| Crystal | Space group | Method | Result |
|---|---|---|---|
| FeMn4Ge3 | P-31m, No. 162 | DFT-r2SCAN | 11 component of the elastic stiffness tensor in Voigt notation 203 GPa; 12 component of the elastic stiffness tensor in Voigt notation 105 GPa; 13 component of the elastic stiffness tensor in Voigt notation 27.8 GPa; 33 component of the elastic stiffness tensor in Voigt notation 248 GPa; 44 component of the elastic stiffness tensor in Voigt notation 52.0 GPa; 15 component of the elastic stiffness tensor in Voigt notation 3.5 GPa |
| Cs2Pa2USe6 | C2/m | r²SCAN+rVV10 | Pa-projected spin moment magnitude from a calculation with spin-orbit coupling 1.12 Bohr magnetons; U-projected spin moment magnitude from a calculation with spin-orbit coupling 2.49 Bohr magnetons; net spin moment μ_S from a spin-orbit calculation 5.74 μB per formula unit |
| Ni6Co5V | Immm, No. 71 | DFT-r2SCAN | average V Bader charge 1.12 e; average Co Bader charge 0.08 e; average Ni Bader charge -0.25 e |
| Sn6Mn4Ca | I-42m, No. 121 | DFT-r2SCAN | Mn-projected spin moment magnitude from a calculation with spin-orbit coupling 3.35 Bohr magnetons |
| CrCaKF6 | P-31c, No. 163 | DFT-HSE06 | largest unsigned sphere-projected magnetic moment among chromium sites 2.44 Bohr magnetons |
| AuKC2 | P4/mmm, No. 123 | r²SCAN shifted to the HSE06 gap | refractive index for 589 nm light polarised normal to the c axis 1.80; refractive index along the c axis at 589 nm 2.72 |
| InNi2S3 | P-3m1, No. 164 | DFT-r2SCAN | average volume of nickel atoms by Bader partitioning 10.9 Å^3; average volume of indium atoms by Bader partitioning 18.8 Å^3; average volume of sulfur atoms by Bader partitioning 20.3 Å^3 |
| scheelite-type W2GdNaO8 | I-4, No. 82 | DFT-r2SCAN | electron effective mass m_n* (density of states) 2.1 m_0; conduction band effective density of states N_c at 300 K 7.9e+19 cm^-3; energy separation to the next conduction band of the same spin 0.18 eV; exchange splitting between the conduction band minima of the two spin channels 0.06 eV; hole effective mass m_p* 3.5 m_0; valence-band density-of-states effective mass 4.9 m_0 |
| CrBr2Cl | C2/m, No. 12 | r²SCAN + SOC | magnetocrystalline anisotropy energy per unit volume 0.071 MJ/m³; anisotropy energy E_ani 0.045 meV per magnetic atom; spin magnetization 0.34 T |
| Mg3RhIn4 | I4/mmm | DFT-r2SCAN | resistivity × MFP, worst axis 20.4 ×10⁻¹⁶ Ω m² |
| WCsSbO6 | Ima2, No. 46 | DFT-r2SCAN | 11 component of the elastic stiffness tensor in Voigt notation 241 GPa; 12 component of the elastic stiffness tensor in Voigt notation 67.1 GPa; 13 component of the elastic stiffness tensor in Voigt notation 61.4 GPa; 22 component of the elastic stiffness tensor in Voigt notation 236 GPa; 23 component of the elastic stiffness tensor in Voigt notation 94.4 GPa; 33 component of the elastic stiffness tensor in Voigt notation 174 GPa |
| Ga6CuRuBa2 | R-3m, No. 166 | DFT-r2SCAN | Ba-site V_zz -8.14 ×10²¹ V/m²; η_Q(Ba) 0.00; size of the Ba NMR quadrupolar coupling C_Q 46.5 MHz; frequency of the uppermost Ba NQR line 23.2 MHz; Ru-site V_zz 1.72 ×10²¹ V/m²; η_Q(Ru) 0.01 |
| SnNiMg14 | Amm2, No. 38 | DFT-r2SCAN | interband ε_2 at 3 eV 5.0; interband ε_2 at 5 eV 1.1 |
| Zn2B2O5 | P-1, No. 2 | DFT-r2SCAN | electron effective mass m_n* (density of states) 0.44 m_0; conduction band effective density of states N_c at 300 K 7.4e+18 cm^-3; energy offset of the second conduction band from the first 1.90 eV; hole effective mass m_p* 6.2 m_0; valence-band density-of-states effective mass 16 m_0; effective density of states in the valence band at 300 K 1.5e+21 cm^-3 |
| C20H17NO | P-1, No. 2 | r²SCAN+rVV10 | ΔE_f -0.05 eV/atom |
| RbLiFe2Cl6 | P1 | r²SCAN+U+rVV10 | electron effective mass along a direction 3° from [110] 18 m_0 |